Computed values

According to a mean-field microkinetic model on rev-vdW-DF2 (worse than guessing on published processes), the Ru(PF₃)₅/H₂O thermal ALD process for Ru on Ru(0001) (doses: 10 Pa for 2 s then 100 Pa for 10 s, with 5 s purges) (remark: this model missed its lab check; no growth of Ru; that may be false, as this functional puts deposition too far uphill) has a net number of Ru atoms deposited per unit area per cycle at 100 °C of 0.00 atoms/nm².